Computed values

Compound  Symmetry  System  Method  Remark  Result  experimental value
LaAgOSe  P3m1  -  MACE-MPA-0 (machine-learned potential)  doubtful  average volume per atom 24 A^3/atom  -
Cs2Nb2I3Br3  Amm2  -  SevenNet-l3i5 (machine-learned potential)  -  formation energy -1.1 eV per atom  -
AuCo4In3  P-6m2  under 7.5 GPa pressure  DFT-PBEsol  -  unit-cell edge length a 2.824 Å; c-axis lattice parameter 17.65 Å; calculated density 10.58 g/cc; mean nearest-neighbour (NN) spacing 2.533 Å; shortest In–neighbor distance in the first coordination shell 2.699 Å; d_max from In to its first coordination shell 2.824 Å  -
MnCl2  -  sheet, on the lattice of CoCl2  DFT-r2SCAN  -  calculated energy band gap 2.6 eV  -
ScGaN2  I41/amd  -  DFT-PBEsol  -  calculated energy band gap 1.5 eV  -
WS2  -  nanosheet, uniaxial strain ε_xx = +4.5%, x ∥ shortest lattice vector  GFN1-xTB (tight binding)  -  elastic strain energy 18.46 meV atom⁻¹; σ_2D (uniaxial, tensile positive) 4.177 N/m  -
Zn2GaIn3O8  Cm  -  SevenNet-l3i5 (machine-learned potential)  -  Hill shear modulus 50.38 GPa; aggregate Young's modulus Y (VRH) 135.4 GPa; Poisson's ratio (Hill) 0.344; v_L (polycrystal) 5.837 km s⁻¹; S-wave velocity of the polycrystalline material 2.848 km s⁻¹; Debye temperature from elastic constants 406.7 K  -
HfZrNi2Al2  P-62m  -  DFT-PBE  -  D(E) averaged from about 0.4 eV below to about 0.4 eV above E_F 0.522 states/eV per atom  -
TiHfSi4  F222  -  PET-OMAD-S (machine-learned potential)  without LO-TO splitting  highest phonon wavenumber at q = 0 (without LO–TO splitting) 388 1/cm  -
Cd2Sn2AsP3  Cm  -  DFT-PBE  -  average volume per atom 27 A^3/atom  -
IrNi3GeSi3  Pm  +0.75% biaxial strain in the (001) plane  PET-MAD-S 1.6 (machine-learned potential)  -  average volume per atom 13 A^3/atom  -
Hg3S2Se  Cm  -  Stillinger-Weber (force field)  -  average volume per atom 26 A^3/atom  -
TaRuCo2  P4/mmm  -  DFT-PBE  -  average volume per atom 13 A^3/atom  -
Zn2STe  P3m1  under 1 GPa pressure  PBE+D3(BJ)  -  calculated energy band gap 0.3 eV  ZnS0.5Te0.5 (alloy) at ambient pressure: band gap = 2.36 eV
Zn4Ta2O9  P-3c1  (10-10) in-plane biaxial strain of +2%  DFT (LDA)  doubtful: the result may have an error that comes from the set-up or the analysis  mean nearest-neighbour (NN) spacing 1.938 Å  -
Ta2NiS5  Cmcm  (010) in-plane biaxial strain of -0.5%  PBE+D3(BJ)  -  elastic strain energy 0.541 meV atom⁻¹; average in-plane stress (σ_xx + σ_yy)/2 (tensile > 0) -0.907 GPa  -